| formula | symmetry | functional | bulk modulus [GPa] |
|---|---|---|---|
| TiPtAu7 | Imm2 | EAM (force field) | 154 |